First-principles data

Calculations on a free-standing 1.13 nm thick (112) film of niobium arsenide (I4_1md) (10-atomic-layer slab with inequivalent surfaces, ordered O overlayer adsorbed on the Nb-terminated top at a coverage of 3.2 atoms nm⁻², current in the [11-1] direction at 300 K) with PBEsol on rescaled r²SCAN geometries (remark: not checked against measurements; functionals differ widely on its moments) yield a width-normalized ballistic conductance at ΔE_F = -0.2 eV of 1.22 G₀/nm, a width-normalized ballistic conductance at ΔE_F = -0.1 eV of 2.25 G₀/nm, a width-normalized ballistic conductance at ΔE_F = +0.1 eV of 2.18 G₀/nm and a width-normalized ballistic conductance at ΔE_F = +0.2 eV of 2.77 G₀/nm.

Calculations on aqueous Si-O scission with HF2⁻ as the etching species (SiF3-OSi(OH)3 cluster for SiO2) (2 extra explicit H2O, [etchant] = 1 M, associative pathway) with ωB97M-V/C-PCM//B3LYP-D4 (remark: this method missed its lab check; the change with temperature is unreliable) yield a per-bond log10 TST rate (rate in s⁻¹) for 1 M etchant at T = 80 °C of 7.7.

With LAK on r²SCAN geometries, we obtain for heavily carbon-doped AlP (F-43m, 1.5×10²¹ dopant atoms/cm³ on 6.25% of the aluminum sites) (periodic dopants in the neutral charge state, lattice vectors of the r2SCAN-relaxed undoped host, spin-orbit effects omitted) (remark: not checked against measurements; other states lie between the host-like edges) a calculated bandgap shift upon doping, measured between the host-like band edges of -0.079 eV.

Calculations on O on the Sb site in zinc blende gallium antimonide (charge +1, atom: Sb with 4 Ga at 2.60 to 2.68 Å, 5.0 Å from the defect) with HSE06 ΔSCF on r²SCAN geometries (remark: such values missed their lab check, which had only other elements; one k-point can split like atoms by about 0.3 eV) yield a Sb 3d binding energy shift with respect to the pristine bulk of 0.28 eV.

With r²SCAN with HSE06 band edges, we obtain for N on the P site in AlInP2 (P-4m2) (remark: a charge may not be stable) a (0/2-) CTL above the VBM of 2.26 eV and a (0/2-) CTL below the CBM of 0.00 eV.

Calculations on the band of the symmetric Mo-C stretch of CH2 bonded to two Mo and O (mixed with the skeletal bend at O bonded to C and two Mo; skeletal bend at Mo bonded to C and 10 Mo; one mode per cell) at the reacting site after the step OMe* → H2C=O* + H* (earlier: OMe is adsorbed alone) on uncovered (110) face of molybdenum (lateral cell size 1.1 nm²) with r²SCAN+rVV10 (remark: the product may have lower forms) yield an average length of the stretching bonds of 2.296 Å, a Cartesian IFC between the bonded atoms in the bond direction of 4.7 eV/Å² and a contrib. of named motion to band of 42 %.

Calculations on O2 on the α-cristobalite SiO2(101) facet with 4.9 OCH3 moieties per nm² (molecular adsorption, coverage 0.61 nm⁻²) with r²SCAN+rVV10 (remark: not checked against measurements; at best metastable, as a reacted form is lower in r2SCAN+rVV10) yield an adsorption energy, negative when adsorption is favourable of -0.15 eV.

Calculations on Hg on Al's site in α-Al2O3 (R-3c) (charge +2, spin 1/2, about C1 symmetry, nucleus: O with 4 Al at 1.86 to 1.98 Å, 2.53 Å from the atom with the most spin) with HSE yield a smallest-magnitude principal value of the ¹⁷O hyperfine tensor of 0.53 MHz, a ¹⁷O A-tensor eigenvalue of intermediate magnitude of 0.55 MHz, a ¹⁷O principal hyperfine coupling constant (largest in magnitude) of -22.9 MHz and a core spin-polarisation contribution to A_iso(¹⁷O) of 6.42 MHz.

Calculations on N on the O site adjacent to Zr on the In site in bixbyite indium oxide (lowest-energy configuration for each charge state) with r²SCAN (remark: the pair may not be bound; its two charges lie on unlike sites or axes; not checked against measurements) yield a (2+/0) CTL above the VBM of 0.66 eV, a rate of change with pressure of E_T − E_V for the (+2/0) level of -11 meV/GPa and a pressure coefficient of the energy separation from the (+2/0) level up to the CBM of 45 meV/GPa.

With GGA-PBEsol, we obtain for Al transport along the coincidence interface of Cu(111) with Ti(0001) (coincidence lattice with 4:3 surface cells, θ = 30°, ε(Ti) = -0.6%, -0.6%) (remark: the same calculation in r2SCAN missed its lab check; an idealized interface; may depend on the cell's width) a ΔE_seg (reference: most stable solute site in bulk Cu, negative = segregation favored) of -0.01 eV.

With r²SCAN+rVV10, we obtain for a wurtzite Al0.86B0.14N(0001) film sandwiched between Si-terminated CoSi2(111) electrodes under short-circuit conditions (8 cation planes thick, ordered alloy with zigzag chains of the rarer cation, fluorite-type CoSi2 strained to fit the film, abrupt single-domain model, planes counted from the interface that the polarization points away from) (remark: not checked against measurements; the electrode is strained by up to 7.1%; an electrode reconstructed) a DOS(E_F) of cation plane 1 of 0.0022 per eV per cation, a DOS(E_F) of cation plane 2 of 0.00022 per eV per cation, a DOS(E_F) of cation plane 3 of 2.7e-05 per eV per cation, a DOS(E_F) of cation plane 4 of 7.2e-06 per eV per cation, a DOS(E_F) of cation plane 5 of 4.2e-05 per eV per cation and a DOS(E_F) of cation plane 6 of 0.00026 per eV per cation.

Calculations on the band of the C-C stretch of CH3 bonded to C (2 modes per cell) at the reacting site after the step ZnEt* → Zn* + Et* (earlier: ZnEt2 dissociates at its bond to Et) on uncovered (0001) face of ruthenium (lateral cell size 1.0 nm²) with GGA-PBEsol (remark: the product may have lower forms) yield an average length of the stretching bonds of 1.534 Å.

With r²SCAN, we obtain for an O atom (bonded to 2 Ga and 1 Zn at 1.86 to 1.93 Å) in amorphous Ga-Zn-O with Ga:Zn = 5:1 (defect-free, melt-quenched sample 7) (remark: such values missed their lab check; a learned potential made the glass) a C_Q (e²qQ/h) of ¹⁷O of 5.48 MHz and an asymmetry parameter η of the electric field gradient tensor of 0.30.

Calculations on reacted NO (split into N (on Ta) and O (on Ta)) on uncovered (110) face of tantalum (surface coverage 0.81 nm⁻²) with r²SCAN on r²SCAN+rVV10 geometries (remark: other products may be lower) yield a WF after adsorption of 4.70 eV.

With RPBE on r²SCAN geometries, we obtain for Hf on the Rh site in rhodium silicide (Pnma) (remark: not checked against measurements; may not be converged with the cell's size) a defect formation energy of dissolved Hf, chemical potentials fixed by bulk Hf and bulk Rh of 1.46 eV.

Calculations on NbSi2 (P6222) (C40 structure, in tension along [2-1-10], other stresses relaxed) with r²SCAN yield a true stress σ at a tensile strain of 1% of 3.32 GPa, a true stress σ at a tensile strain of 2.5% of 7.89 GPa, a true stress σ at a tensile strain of 5% of 14.5 GPa, a true stress σ at a tensile strain of 7.5% of 19.7 GPa, a true stress σ at a tensile strain of 10% of 23.7 GPa and a true stress σ at a tensile strain of 12.5% of 26.5 GPa.